First-principles data

Crystal, Space group, Method, Theoretical E_g [eV]
SrZr2Se4, Cmcm, hybrid DFT (HSE06), 0.00